When ZrSPo [#62] (uniaxially strained by +2% along [100]) is calculated with rVV10, the strain energy per atom is 2.483 meV per atom and the uniaxial stress (tension positive) is 1.372 GPa.

When SnSiO4 [Cc] (+3% shear strain between [001] and [010]) is calculated with r2SCAN, the strain energy per atom is 0.218 meV per atom and the τ is 0.160 GPa.

We ran r2SCAN on Pd2Pb [#194] (under biaxial strain of -1% in the (0001) plane) and found that its strain energy per atom is 2.945 meV per atom and its average in-plane stress (tensile positive) is -2.665 GPa.

We ran SevenNet-0+D3(BJ) (machine-learned potential) on ordered Ga0.25Al0.75P [#25] (under biaxial strain of +1.5% in the (100) plane) and found that its strain energy per atom is 3.704 meV per atom and its average in-plane stress (tensile positive) is 2.000 GPa.

When germanium(IV) selenide [#92] (+3% shear deformation between [100] and [001]) is calculated with PET-OMat-S+D3(BJ) (machine-learned potential), the strain energy per atom is 1.878 meV per atom and the τ is 0.785 GPa.

When Pb4SnS4Te [#107] (uniaxially strained by +0.5% along [100]) is calculated with r2SCAN, the strain energy per atom is 0.122 meV per atom and the uniaxial stress (tension positive) is 0.270 GPa.

We ran rVV10 on C10H6Te2 [#2] (under biaxial strain of -2.4% in the (001) plane) and found that its strain energy per atom is 1.283 meV per atom and its average in-plane stress (tensile positive) is -0.862 GPa.

We ran SevenNet-0 (machine-learned potential) on Ni2AgCu2Al5 [#12] (under biaxial strain of +2.4% in the (010) plane) and found that its strain energy per atom is 7.182 meV per atom and its average in-plane stress (tensile positive) is 3.209 GPa.

We ran PET-OMAD-S (machine-learned potential) on WRu4NiAl2 [R-3m] (+2.4% biaxial strain in the (10-10) plane) and found that its strain energy per atom is 18.86 meV per atom and its average in-plane stress (tensile positive) is 9.147 GPa.

We ran PET-OMat-S+D3(BJ) (machine-learned potential) on C2H12Ga2N2 [#14] (+0.75% shear deformation between [001] and [010]) and found that its strain energy per atom is 0.030 meV per atom and its τ is 0.083 GPa.

When Cr4Mo3 [#12] (under biaxial strain of +1.5% in the (001) plane) is calculated with PET-OMat-S (machine-learned potential), the strain energy per atom is 7.431 meV per atom and the average in-plane stress (tensile positive) is 5.787 GPa.

When Y2Cu2In [#127] (uniaxially strained by +0.8% along [110]) is calculated with PET-MAD-S 1.6 (machine-learned potential), the strain energy per atom is 0.285 meV per atom and the uniaxial stress (tension positive) is 0.556 GPa.

When ordered Zr0.75Ti0.25O2 [#215] (under biaxial strain of -1.2% in the (001) plane) is calculated with MACE-MPA-0 (machine-learned potential), the strain energy per atom is 3.927 meV per atom and the average in-plane stress (tensile positive) is -4.665 GPa.

When YPd5Al4 [#123] (uniaxially strained by -1.5% along [100]) is calculated with MACE-MPA-0 (machine-learned potential), the strain energy per atom is 0.698 meV per atom and the uniaxial stress (tension positive) is -0.963 GPa.

When Ca3NiMnO6 [#167] (under biaxial strain of -3.6% in the (11-20) plane) is calculated with MACE-MPA-0 (machine-learned potential) (remark: not the ground state), the strain energy per atom is 25.60 meV per atom and the average in-plane stress (tensile positive) is -10.25 GPa.

When Sn5S7 [#164] (under biaxial strain of -0.8% in the (0001) plane) is calculated with rev-vdW-DF2 (remark: doubtful), the strain energy per atom is 0.743 meV per atom.

We ran HSE06 on Au2SnSb2 [#166] (under biaxial strain of -1.5% in the (0001) plane) (remark: doubtful) and found that its strain energy per atom is 1.908 meV per atom.

When Zn4AlGaO7 [#194] (under biaxial strain of -3% in the (0001) plane) is calculated with r2SCAN, the strain energy per atom is 22.59 meV per atom and the average in-plane stress (tensile positive) is -11.31 GPa.

We ran r2SCAN on delafossite LaCuO2 (under biaxial strain of -1.6% in the (10-10) plane) and found that its strain energy per atom is 5.738 meV per atom and its average in-plane stress (tensile positive) is -3.232 GPa.

We ran PET-MAD-S 1.6 (machine-learned potential) on KCN5O2 [#9] (under biaxial strain of -0.5% in the (001) plane) and found that its strain energy per atom is 0.016 meV per atom and its average in-plane stress (tensile positive) is -0.072 GPa.

When elemental silicon [#206] (uniaxially strained by +1.2% along [001]) is calculated with WC, the strain energy per atom is 1.337 meV per atom and the uniaxial stress (tension positive) is 1.965 GPa.

When lanthanum(III) fluoride [#194] (uniaxially strained by -2% along [0001]) is calculated with MACE-MPA-0 (machine-learned potential), the strain energy per atom is 4.005 meV per atom and the uniaxial stress (tension positive) is -4.678 GPa.

We ran GFN1-xTB (tight binding) on ordered In0.5Ga0.5N [#160] (+2.4% shear deformation between [11-20] and [1-100]) and found that its strain energy per atom is 1.095 meV per atom and its τ is 0.992 GPa.

We ran rVV10 on C3H9ClSi [#11] (+5.4% shear deformation between [001] and [010]) and found that its strain energy per atom is 0.270 meV per atom and its τ is 0.175 GPa.

When Sc2Se3 [Fddd] (+1% biaxial strain in the (001) plane) is calculated with PBEsol, the strain energy per atom is 1.278 meV per atom and the average in-plane stress (tensile positive) is 1.065 GPa.

We ran r²SCAN+rVV10 on Ge2Sb4SeTe7 [Pm] (+3.38% shear strain between [010] and [001]) and found that its strain energy per atom is 1.839 meV per atom and its τ is 0.552 GPa.

We ran PBEsol on Ag8Ni [#139] (under biaxial strain of +3% in the (001) plane) and found that its strain energy per atom is 6.141 meV per atom and its average in-plane stress (tensile positive) is 1.744 GPa.

We ran PBEsol on Rb2Na2Pb4SbAs3 [Cm] (+1% biaxial strain in the (001) plane) and found that its strain energy per atom is 0.849 meV per atom and its average in-plane stress (tensile positive) is 0.413 GPa.

When FeSi-type ruthenium monosilicide [#198] (under biaxial strain of -0.75% in the (111) plane) is calculated with r2SCAN, the strain energy per atom is 2.198 meV per atom and the average in-plane stress (tensile positive) is -3.635 GPa.

When ordered Cd0.75Mg0.25S0.5Se0.5 [#65] (uniaxially strained by +0.5% along [010]) is calculated with MACE-MPA-0 (machine-learned potential), the strain energy per atom is 0.141 meV per atom and the uniaxial stress (tension positive) is 0.410 GPa.

When LiCd2GaS4 [#82] (under biaxial strain of +4.5% in the (001) plane) is calculated with CHGNet 0.3.0 (machine-learned potential), the strain energy per atom is 7.749 meV per atom and the average in-plane stress (tensile positive) is 1.168 GPa.

We ran PBEsol on chalcopyrite CdSnAs2 [I-42d] (+1.5% biaxial strain in the (110) plane, other dimensions held) and found that its strain energy per atom is 4.537 meV per atom and its average in-plane stress (tensile positive) is 1.797 GPa.